gas-phase reaction MoO2Br2 + cyclo[OSiH2OSiH2OSiH2] → MoO2(OSiH2OSiH2OSiH2Br)Br, second reactant: a molecular model of a siloxane ring of three Si; surface modeled: silica | PW6B95-D3(BJ)//ωB97X-D3(BJ) (remark: not checked against measurements) | 298 K reaction enthalpy: -12.5 kJ mol⁻¹
OH-for-S substitution in a free-standing octahedral (1T) ZrS2 monolayer | HSE (remark: depends on the cell's size; not checked against measurements) | formation energy when neutral (from O2 gas, H2 gas and α-S): -1.55 eV
free pair of neutral sodium and scandium atoms, lowest state found, φ defined by V(r) = (Z_1Z_2e²/4πε_0r)φ(r) | scalar-relativistic r2SCAN (remark: not checked against measurements) | screening function at r = 1.5 Å: 0.00401 | screening function at r = 1.6 Å: 0.00294 | screening function at r = 1.8 Å: 0.00162 | screening function at r = 2 Å: 0.000883 | screening function at r = 2.2 Å: 0.000415 | screening function at r = 2.4 Å: 0.000105
bare Cu2O(111) surface, ordered monolayer of the thiol C12H10S (R-SH → RS* + H*, R = biphenyl-4-yl, H* on a surface anion), surface density 3.23 molecules per nm², 1 in each cell | r2SCAN+rVV10 on rev-vdW-DF2 geometries (remark: not checked against measurements; a non-stoichiometric surface may be more stable; includes a rearrangement of the surface) | grafting energy per molecule from the vapour onto the ungrafted surface (favourable when negative): -2.78 eV
single C impurity on a lattice site in the uppermost plane of the stepped (10-15) surface of Ru, C moves off-site on relaxation | RPBE on rescaled rev-vdW-DF2 geometries (remark: the same calculation in rev-vdW-DF2 missed its lab check on pure metals) | ΔE for host + CH4(g) → host with C in place of one Ru + 2 H2(g) + Ru(s): 2.39 eV | seg. energy (ref. like site at depth 3.9 Å, negative favors this site): -1.99 eV
wurtzite CoO(0001) with 5.7 bridging OH per nm² (a model of cobalt's native oxide), reaction O-H* + HfCl4 → O-HfCl3* + HCl at a full inhibitor layer of acetylacetone (enol) (bound by Hacac + OH* → C5H7O2* + H2O; 2.8 per nm²), 1.40 nm² cell, gas at 10 Pa | transition-state theory on rev-vdW-DF2//r2SCAN+rVV10 (remark: not checked against measurements; from a constrained structure, not a true saddle; the products lie above the transition state; this method nearly closes the oxide's gap; with estimated vibrations) | log10 of the net rate per site in s⁻¹ at 150 °C, ignoring competing reactions: 4.1 | log10 of the net rate per site in s⁻¹ at 250 °C, ignoring competing reactions: 4.1 | log10 of the net rate per site in s⁻¹ at 350 °C, ignoring competing reactions: 4.1
OH-terminated amorphous TiO2 (4.1 OH nm⁻²), reaction MoCl5 → MoCl4* + Cl* at a full inhibitor layer of 3-hexyne (bound by hexyne + H* → C6H11*; 2.7 per nm²), lateral cell area 1.46 nm², under 10 Pa of gas | transition-state theory on rev-vdW-DF2//r2SCAN+rVV10 (remark: not checked against measurements; from a constrained structure, not a true saddle; one patch of a glass that a learned potential made; the product can fall back, so it assumes a further step that takes 1 s; with estimated vibrations) | log10 of the net rate per site in s⁻¹ at 250 °C, ignoring competing reactions: -9.8 | log10 of the net rate per site in s⁻¹ at 400 °C, ignoring competing reactions: -10.7 | log10 of the net rate per site in s⁻¹ at 550 °C, ignoring competing reactions: -11.3
fifth intermediate in the aqueous oxidation of the Ge-Ge bond of GeF3-GeH3 (a cluster model of germanium) by HO2⁻, 3 further explicit waters, etchant at 1 mol/L, multistep oxidation; at this point: adduct | ωB97M-V/SMD//B3LYP-D4 | Ge-Ge Wiberg bond order (bond to the leaving group): 0.89 | IAO partial charge of the central Ge: 1.45 e | IAO partial charge of the leaving germanium atom: 0.31 e | new-bond Ge–O Wiberg index: 0.33
α-cristobalite SiO2(101) with 4.9 single silanols per nm², etch step (*O)3Si(OCH3) + HF(g) → (*O)2SiF(OCH3) + *OH (HF breaking the Si-O back bond), 1.63 nm² cell | transition-state theory on HSE06-D3(BJ)//r2SCAN+rVV10 with a CCSD(T) cluster correction (remark: r2SCAN+rVV10 missed its lab check on barriers) | log10 of the rate of passage through the TS in s⁻¹ per free site from the gas-phase reactant at 1 Torr and 250 °C: -8.3 | log10 of the rate of passage through the TS in s⁻¹ per free site from the gas-phase reactant at 1 Torr and 600 °C: -4.0 | log10 of the forward rate constant (s⁻¹) at 25 °C, starting from the adsorbed reactant: -16.2 | log10 of the forward rate constant (s⁻¹) at 250 °C, starting from the adsorbed reactant: -3.9 | log10 of the forward rate constant (s⁻¹) at 600 °C, starting from the adsorbed reactant: 2.7
the gas-phase ion-pair formation e⁻ + BMeF → BF⁺ + CH3⁻ + e⁻ | B2GP-PLYP-D3(BJ)//ωB97X-D3(BJ) (remark: not checked against measurements) | reaction threshold energy from thermochemistry at 0 K: 13.10 eV
an isolated pair of neutral Be and I atoms, lowest electronic state found, relative to the separate atoms | scalar-relativistic LDA (remark: not checked against measurements) | two-body interaction energy at 1 Å separation: 49.20 eV | two-body interaction energy at 1.1 Å separation: 33.05 eV | two-body interaction energy at 1.2 Å separation: 21.63 eV | two-body interaction energy at 1.3 Å separation: 13.47 eV | two-body interaction energy at 1.4 Å separation: 7.692 eV | two-body interaction energy at 1.5 Å separation: 3.675 eV
lone nickel (Ni) atom on free-standing monolayer hexagonal BN with a single B vacancy whose 3 surrounding atoms are O-substituted | r2SCAN+rVV10 (remark: this method missed its lab check; an electronic state is unsure) | transition-state energy relative to the isolated atom, for passage through the sheet: 0.55 eV | transition-state energy of through-layer migration, bulk nickel as reference: 5.40 eV | energy difference between the penetration transition state and an adatom on the pristine sheet, positive if the transition state is higher: 1.21 eV